According to G0W0@ωB97X-D3(BJ)//ωB97X-D3(BJ), gaseous GeCl3(OtBu) (name: (tert-butoxy)trichlorogermane) has a binding energy of occupied level 13, counted from the highest, with levels of like energy grouped of 14.7 eV, a binding energy of occupied level 14, counted from the highest, with levels of like energy grouped of 14.8 eV, a binding energy of occupied level 15, counted from the highest, with levels of like energy grouped of 15.9 eV, a binding energy of occupied level 16, counted from the highest, with levels of like energy grouped of 16.4 eV, a binding energy of occupied level 17, counted from the highest, with levels of like energy grouped of 17.7 eV and a binding energy of occupied level 18, counted from the highest, with levels of like energy grouped of 19.6 eV. At the rev-vdW-DF2 level, an ordered monolayer of the silanetriol C12H28O3Si (O-H* + R-Si(OH)3 → O-Si(OH)2R* + H2O, R = dodecyl) on hydroxylated monoclinic HfO$_2$ ($\bar{1}$11) carrying terminal OH at 2.3 nm⁻² and bridging OH at 2.3 nm⁻² (2.29 molecules per nm², 1 per cell) (remark: the silanes aren't cross-linked; protons moved, so the layer isn't quite the equation's product; includes a rearrangement of the surface) shows a tail gauche bond count of 0 per cell, an average number of bonds anchoring the adsorbate to the surface of 2 per molecule, a Si(molecule)–O(surface) bond length of 1.64 angstrom and an O(molecule)–Hf(surface) bond length of 2.16 angstrom. According to r²SCAN on HSE06 geometries, Co on Zr's site in monoclinic ZrO2 [P21/c] (charge +1, spin 2, about C1 symmetry, nucleus: Zr with 7 O at 2.04 to 2.28 Å, 3.15 Å from the atom with the most spin) (remark: a lower, rearranged state exists; the ground state is unsure) has a spin density integrated over the atom's Voronoi cell of 0.000 electrons. According to r²SCAN-D4/SMD//B3LYP-D4, the aqueous oxidation of the Si-Si bond of Si(OH)3-Si(GeH3)3 (a cluster model of SiGe) by HO2⁻ (3 further explicit waters, etchant at 1 mol/L, multistep oxidation) (remark: this method missed its lab check) has a free energy of the pre-reaction complex with respect to the isolated reactants at 25 °C of -23.9 kJ mol⁻¹, a ΔG‡(TS1) vs. separated reactants (Si–O formation, 25 °C) of 20.3 kJ mol⁻¹, a G$_{rel}$ of the intermediate (adduct, 25 °C, separated reactants as reference) of -3.6 kJ mol⁻¹, a ΔG(TS2) vs. separated reactants (Si–O forming, Si–Si and O–O breaking, 2 H transfers, 25 °C) of -12.7 kJ mol⁻¹ and a relative free energy of the product complex (PC) at 25 °C, with the sum of the isolated reactants set to zero of -520.8 kJ mol⁻¹. According to PBEsol on HSE06 geometries, the Be$_\text{Si}$-B$_\text{Si}$ complex in 4H-SiC (4H polytype, charge 0, spin 1/2, on the hexagonal site of Si and the hexagonal site of Si, about C1 symmetry, nucleus: Si with 4 C at 1.87 to 1.90 Å, 1.87 Å from the atom with the most spin) (remark: the cell is far too small for this state; the isotropic part lacks core polarization) has an isotropic hyperfine interaction with the ²⁹Si nucleus of 4.94 MHz and an anisotropic HF interaction constant b for ²⁹Si (defined by A∥ = a + 2b) of -0.40 MHz. At the LAK on r²SCAN geometries level, cubic SrTiO$_3$ (Pm-3m) containing 1.0×10²¹ cm⁻³ substitutional W on Ti sites (6.25% site fraction) (periodic array of neutral dopants, at the undoped r2SCAN lattice, no spin-orbit coupling) (remark: the same calculation in HSE06 missed its lab check) shows a computed band gap change of the undoped host at the same electron concentration in a jellium background of 0.181 eV, an optical effective mass of the undoped host with the same number of electrons added in a jellium background of 0.824 mₑ and a bare free-carrier plasmon energy of the impurity-free host with the same number of added electrons in jellium of 1.87 eV. According to r2SCAN meta-GGA, an Y$_\text{In}$ center in Al$_3$InAs$_4$ [P$\bar{4}$3m] (an ordered alloy) has a nearest-neighbor Y-As distance (charge state 0) of 2.74 angstrom and a Δr(Y) from the lattice site, q = 0 of 0.02 angstrom. According to G0W0@ωB97X-D3(BJ)//ωB97X-D3(BJ), gaseous Fe(CO)2 (name: dicarbonyliron) (remark: not checked against measurements) has a binding energy of occupied level 1, counted from the highest, with levels of like energy grouped of 6.2 eV, a binding energy of occupied level 2, counted from the highest, with levels of like energy grouped of 7.3 eV, a binding energy of occupied level 3, counted from the highest, with levels of like energy grouped of 7.8 eV, a binding energy of occupied level 4, counted from the highest, with levels of like energy grouped of 9.0 eV, a binding energy of occupied level 5, counted from the highest, with levels of like energy grouped of 10.2 eV and a binding energy of occupied level 6, counted from the highest, with levels of like energy grouped of 14.4 eV. According to HSE06 hybrid DFT, the Zr$_\text{Si}$-Ge$_\text{Si}$ complex in α-quartz SiO$_2$ (net spin 0 μB at charge 0 and 1 μB at charge -1) (remark: the same atoms are lower as another defect; the pair isn't bound at some charges; such energies were too low in their lab check) has an E$_{opt}$ (vertical), electron photoionization to the conduction band from charge -1 of 4.09 eV and a vertical photoluminescence energy for hole capture at charge -1 of 3.73 eV. According to HSE06 on r²SCAN geometries, an O atom (bonded to 3 Ga; 2.86 Å from the defect) at an O vacancy holding one H (charge -1; as H on metal; the missing O was bonded to 1 In and 2 Ga; nearest metals Ga at 1.7 Å, In at 1.8 Å, Ga at 2.1 Å, Ga at 3.0 Å and Ga at 3.5 Å) in amorphous InGaZnO_x (In/Ga/Zn molar ratio 2/3/1) (remark: such values missed their lab check; a learned potential made the glass; the structure isn't a minimum in HSE06; metals trap two of the electrons, and in HSE06 such forms are almost never as stable as charge +1; includes a lasting rearrangement of the glass) has a C_Q(¹⁷O) of 5.55 MHz. At the rev-vdW-DF2 level, Fe_B defect in a freestanding h-BN monolayer (remark: depends on the cell's size; a lower bound, as the guest's own compounds aren't counted; not checked against measurements) shows a defect formation energy in the neutral charge state, B-rich limit, bulk bcc Fe as the Fe reservoir of 6.39 eV and a defect formation energy in the neutral charge state, N-rich limit, bulk bcc Fe as the Fe reservoir of 3.84 eV. According to HSE06 on r²SCAN geometries, an In atom (bonded to 5 O; to 6 O without the defect; 2.29 Å from the defect) at an O vacancy holding one H (charge +1; as H on metal; the missing O was bonded to 2 In and 2 Zn; nearest metals Zn at 2.0 Å, In at 2.3 Å, In at 2.3 Å, Zn at 3.0 Å and Zn at 3.1 Å) in amorphous InGaZnO_x (In/Ga/Zn molar ratio 2/1/3) (remark: such values missed their lab check, which had only other elements; a learned potential made the glass) has a ¹¹⁵In NQCC (C_Q) of -155 MHz. At the r²SCAN+rVV10 level, the (001) surface of anatase TiO$_2$, initially clean, following adsorption of 7.0 HF nm⁻² (1.28 nm² cell) (remark: a rebuilt layer, which a real surface needn't reach; from a provisional projection; the starting surface has a lower form) shows a mean ICOHP per F–Ti bond, added F with 2 Ti neighbours of -3.33 eV and a mean BO(F–Ti) by ICOBI, added F bonded to 2 Ti of 0.38. According to HSE06 hybrid DFT, a Zr atom (bonded to 5 O at 2.01 to 2.19 Å and 1 Al at 3.15 Å; 2.1 Å from the defect's centre; 1.0 Å into the amorphous ZrO2 from the interface) at an O vacancy (charge 0; 0.1 Å into the amorphous Al2O3 from the interface) in a stack of amorphous Al$_2$O$_3$ capped with amorphous ZrO$_2$ (remark: one small model of the interface) has an IAO atomic charge of zirconium in the electronic ground state of 1.48 e. At the r²SCAN+rVV10 level, the band of the antisymmetric C-H stretch of CH3 bonded to C (2 modes per cell) at the reacting site after the step Ru(EtCp)2 → C14H17Ru* + H* (Ru(EtCp)2 dissociates at a C-H bond of an ethyl's CH3) on pristine Ir(111) (1.0 nm² cell) (remark: not checked against measurements; the product may have lower forms) shows an I$_{IR}$ per cell (E ⊥ surface) of 6.3 km/mol. At the RPBE-D3//r²SCAN+rVV10 level, F$_2$ on the fluorinated (111) surface of bixbyite In$_2$O$_3$ carrying 3.4 bridging F atoms per nm² (coverage 0.56 per nm², intact) (remark: not checked against measurements; at best metastable, as a reacted form is lower in r2SCAN+rVV10) shows an E$_{slab}$+ads − E$_{slab}$ − E$_{ads}$,free of -0.31 eV. At the DFT (PBEsol) level, the band of the Mo-Cl stretch of Cl bonded to Mo (one mode per cell) at the reacting site before the step MoO2Cl* → MoO2* + Cl* (earlier: MoO2Cl2 dissociates at its bond to Cl) on clean p(2×2)-reconstructed Ge(100) surface with asymmetric dimers (1.3 nm² cell) shows a harmonic frequency of 405 cm⁻¹. At the r2SCAN meta-GGA level, vacancy-mediated migration of Al in RuSi [Pm$\bar{3}$m] (on Si's site, paired with a vacancy of Si) shows a Bader charge of Al in the lowest-energy configuration of 2.24 e, a local magnetic moment on Al in the most stable configuration of 0 μ_B, a ground-state relaxation volume of -5.4 Å3, a d$_{min}$(Al-Ru) in the lowest-energy configuration of 2.54 angstrom and a d$_{min}$(Al-Si) in the lowest-energy configuration of 2.87 angstrom. According to r²SCAN molecular dynamics, the recoil ejection of MoCl from the surface of molybdenum (100) (clean starting surface, added chlorine coverage 1.3 nm⁻²) (kick along the outward normal to the group MoCl as a whole with ligands that it shared with its neighbours, which has 9 Mo-Mo and 1 Cl-Mo bonds to the surface and whose Mo lies 2.11 Å below the highest atom, 0.79 nm² cell at 0 K, one trajectory after a recoil of 8.232 eV) has a largest slab-atom displacement at the moment the ejected MoCl comes clear of 0.28 angstrom. At the LAK on r²SCAN geometries level, a Ga atom (with a share of the trapped electrons; neighbours O at 1.86, 1.88 and 1.90 Å; nearest metal Ga at 2.40 Å; 2.78 Å from the defect) at interstitial H (charge -1; as a hydroxyl; nearest metals Ga at 2.5 Å, Ga at 2.8 Å, Ga at 2.8 Å, Ga at 2.8 Å and Zn at 3.2 Å) in amorphous ternary oxide containing gallium and zinc in a mole ratio of 5 to 1 (remark: such values missed their lab check; a learned potential made the glass; metals trap two of the electrons) shows a ⁷¹Ga quadrupolar coupling constant C_Q of -28.4 MHz and a quadrupolar asymmetry parameter η$_Q$ of 0.24. According to r²SCAN on HSE06 geometries, a Cr$_\text{Al}$ center in w-AlN (charge +1, spin 1, about C3v symmetry, nucleus: N with 1 Cr at 1.86 Å and 3 Al at 1.93 to 1.94 Å, 1.86 Å from the atom with the most spin, mean of 3 alike) has a ¹⁴N quadrupole coupling constant e²qQ/h of 0.73 MHz and a spin density integrated over the atom's Voronoi cell of -0.004 electrons. At the r²SCAN+rVV10 level, the reaction Cd* + 2 F* + C2H6(g) → Cd vacancy + CdF(C2H5)(g) + HF(g) at a top Cd atom (originally bonded to 7 F) on CdF$_2$(111) slab (1.50 nm² cell) (remark: this method missed its lab check on which materials etch) shows an overall reaction energy per atom removed of 5.33 eV. At the harmonic transition-state theory on rev-vdW-DF2 level, SiH$_2$I$_2$* dissociation to SiHI$_2$* and H* on the Co/Si-terminated CoSi(100) surface at a preadsorbed I coverage of 5.1 nm⁻² (1.17 nm² cell) (remark: this method missed its lab check on clean surfaces' barriers; the layer rearranges into a higher form than its reference, and a lower one may exist; the search may have missed a lower arrangement of the layer; any barrier to entering the layer is left out) shows a log10 of the reactive sticking coefficient at 300 °C, neglecting site blocking by the layer of -3.6. According to r²SCAN+rVV10, initially clean GaAs(110) after adsorption of 13.3 H atoms per nm² (1.35 nm² cell) (remark: a rebuilt layer, which a real surface needn't reach; from a provisional projection) has a mean ICOHP per H–Ga bond, added H with 1 Ga neighbours of -5.79 eV and a mean BO(H–Ga) by ICOBI, added H bonded to 1 Ga of 0.91. According to r²SCAN+rVV10//rev-vdW-DF2, the bond-breaking step CH$_3$CH$_2$OH* → CH$_3$CHOH* + H* on oxygen-precovered ruthenium (0001), 9.8 O nm⁻² (1.02 nm² cell) (remark: the same calculation in rev-vdW-DF2 missed its lab check on clean surfaces' barriers; the barrier may be too high, as the path starts above the reactants' lowest state; any barrier to entering the layer is left out) has an energy of the activated complex relative to the reactant in the gas phase of -0.15 eV. According to r²SCAN+rVV10, Si(100)-p(2×2) + 13.5 I/nm², adsorbed on the bare buckled-dimer surface (1.18 nm² cell) (remark: a rebuilt layer, which a real surface needn't reach; this method missed its lab check on level shifts) has a surface-modification-induced change in vacuum level relative to the electrostatic potential at the slab center of 0.59 eV. According to RPBE on rescaled r²SCAN geometries, C hopping between interstitial positions in ZrB$_2$ [P6/mmm] (on the way C takes a site of B and pushes that atom out) (remark: not checked against measurements) has a migration energy for three-dimensional diffusion excluding zero-point energy of 2.35 eV and a migration energy E$_m$ for three-dimensional diffusion including r2SCAN ZPE of 2.29 eV. According to r2SCAN meta-GGA, polar Pca2₁ Hf$_{0.5}$Zr$_{0.5}$O$_2$ with cation-site fractions of 6.25% Mg and 6.25% W (stress-free, one quasi-random Hf14Zr14Mg2W2O64 cell) (remark: not checked against measurements) has a computed band gap (counting any defect levels) of 2.96 eV. At the G0W0@ωB97X-D3(BJ)//ωB97X-D3(BJ) level, gaseous AlH(SMe) (name: hydrido(methanethiolato)aluminium) (remark: not checked against measurements) shows a binding energy of occupied level 7, counted from the highest, with levels of like energy grouped of 13.6 eV, a binding energy of occupied level 8, counted from the highest, with levels of like energy grouped of 14.0 eV, a binding energy of occupied level 9, counted from the highest, with levels of like energy grouped of 15.2 eV, a binding energy of occupied level 10, counted from the highest, with levels of like energy grouped of 15.3 eV, a binding energy of occupied level 11, counted from the highest, with levels of like energy grouped of 20.3 eV and a binding energy of occupied level 12, counted from the highest, with levels of like energy grouped of 24.2 eV. According to DFT-LDA, Mg-alloyed rock-salt CaO containing 1 Mg in place of Ca per 16 formula units (stress-free, space group Im-3m, pseudocubic axes a ≤ b ≤ c) (remark: the same calculation in r2SCAN+rVV10 missed its lab check) has a frequency of the a-polarised soft phonon of 197 cm⁻¹, a frequency of the soft mode polarized along b of 197 cm⁻¹, a polar soft-mode frequency ω$_{SM}$ along c of 197 cm⁻¹, a relative weight of the soft mode in the phonon part of the permittivity (E ∥ a) of 0.19, a relative contribution of the soft mode to the lattice dielectric constant along b of 0.19 and a soft-mode fraction of the ionic dielectric constant along c of 0.19. According to r²SCAN ΔSCF on r²SCAN+rVV10 geometries, a C atom (in C4H10AlO; bonded to H, O and 2 C) of the adsorbed product of the step AlMe2(OiPr) → AlMe(OiPr)* + Me* on bare Cu(111) surface (coverage 1.14 per nm²) (remark: not checked against measurements; the product may have lower forms) has a core-level C 1s binding-energy shift (relative to C bonded to H, O and 2 C in gaseous AlMe2(OiPr), after adding the adsorbate-free surface's work function) of -0.66 eV, an initial-state part of the C 1s shift (relative to C bonded to H, O and 2 C in gaseous AlMe2(OiPr), after adding the adsorbate-free surface's work function) of 1.21 eV and a final-state (screening) part of the C 1s shift (relative to C bonded to H, O and 2 C in gaseous AlMe2(OiPr), after adding the adsorbate-free surface's work function) of -1.87 eV. According to HISS, Ti on Si's site near the interface of Si4O5N2 on Si(001) (1.5 Å into the amorphous Si4O5N2 from interface 2, at a site bonded to 1 N + 3 O) (remark: one site in one model; shallow levels aren't counted) has a defect charge stable across the Si bandgap of 0.00 e.